formula	method	remark	result
asymmetric Σ3 (33-1)/(1 1 13) [1-10] tilt boundary in diamond-cubic silicon	DFT-PBEsol	from thin grains and few k-points, so it can be tenths of an eV off; the two grains' band edges are offset, which narrows the gap	calculated bandgap 0.00 eV
the gas-phase dissociative electron attachment e⁻ + TiCl2(OMe)2 → TiCl2(OMe) + OCH3⁻	PBE0-D3(BJ)//ωB97X-D3(BJ)	not checked against measurements	thermodynamic threshold (T = 0 K) 2.45 eV